Simulation summary

formula, space group, system, theory, remark, surface energy σ [J m⁻²]
Y2IrGe, "P2_1/m, monoclinic", "(100) facet, slab thickness = 10.7 Å", DFT (LDA), doubtful: it includes the strain energy of another functional's geometry, 1.27
BaAg2SiSe2Te2, C2, "(100) surface, 3.7 Å film", SevenNet-l3i5 (machine-learned potential), -, 0.15
Y2Al3Si2, "C2/m, monoclinic", "(001) facet, slab thickness = 19.3 Å", DFT (r2SCAN), -, 1.25
CsNaMgO2, C2/c, "(001) surface, 9.7 Å film", SCAN+rVV10, doubtful: it includes the strain energy of another functional's geometry, 0.85
TiAlV2C4, "C2/m, monoclinic", "(010) facet, slab thickness = 4.4 Å", hybrid DFT (HSE06), doubtful: it includes the strain energy of another functional's geometry, 3.32
Au3Sn2Sb2, "C2/m, monoclinic", "(110) facet, slab thickness = 8.1 Å", DFT-PBEsol, -, 0.59
magnesium boron nitride, "P4/mmm, tetragonal", "(110) facet, slab thickness = 6.5 Å", DFT (LDA), doubtful: it includes the strain energy of another functional's geometry, 0.94
MgCuSb, "P6_3mc, hexagonal", "(10-10) facet, slab thickness = 7.5 Å", DFT (r2SCAN), -, 0.94
CsKCd2Sb2, "P-3m1, trigonal", "(11-20) facet, slab thickness = 4.8 Å", DFT-PBEsol, -, 0.31
MnPt2Zn8, "Immm, orthorhombic", "(010) facet, slab thickness = 10.5 Å", DFT (r2SCAN), not the ground state, 0.92
SrNiSi2, "R-3m, rhombohedral", "(10-10) facet, slab thickness = 6.7 Å", MACE-MPA-0 (machine-learned potential), -, 1.13
WPt12, "Im-3, cubic", "(001) facet, slab thickness = 3.7 Å", hybrid DFT (HSE06), doubtful: it includes the strain energy of another functional's geometry, 2.08
YPd4Sb2, P42/mnm, "(001) surface, 8.6 Å film", SevenNet-0 (machine-learned potential), -, 0.92
BaMg2Ga6, Immm, "(100) surface, 4.3 Å film", r2SCAN+SOC, doubtful: it includes the strain energy of another functional's geometry, 0.70
Pt4GaSn, P4/mmm, "(101) surface, 6.8 Å film", hybrid DFT (HSE06), doubtful: it includes the strain energy of another functional's geometry, 0.95
Pt3Cu4, "C2/m, monoclinic", "(100) facet, slab thickness = 10.4 Å", r2SCAN+SOC, doubtful: it includes the strain energy of another functional's geometry, 1.84
Rb2PtAs2, "Cmcm, orthorhombic", "(100) facet, slab thickness = 6.6 Å", DFT-PBEsol, -, 0.17
Ba6PtAs2, "C2/m, monoclinic", "(010) facet, slab thickness = 6.9 Å", DFT-PBEsol, -, 0.48
CaHfS3, Pnma, "(100) surface, 10.4 Å film", hybrid DFT (HSE06), -, 0.66
V2MoRu3, P4/mmm, "(110) surface, 8.2 Å film", MACE-MPA-0 (machine-learned potential), -, 2.24
Y2OS2, "P2_1/c, monoclinic", "(001) facet, slab thickness = 6.7 Å", DFT (r2SCAN), -, 0.85
BaAg3Sn, "I4mm, tetragonal", "(100) facet, slab thickness = 5.0 Å", DFT-PBEsol, -, 0.74
V4Pd, "Fmmm, orthorhombic", "(100) facet, slab thickness = 6.1 Å", WC, doubtful: it includes the strain energy of another functional's geometry, 2.68
Sc4GeO8, "C2/m, monoclinic", "(100) facet, slab thickness = 5.0 Å", DFT-PBEsol, -, 1.07